* double perovskite Sr₂NiUO₆: r2SCAN+U (remark: the magnetic order is undecided) net magnetic moment μ 0.00 μB/atom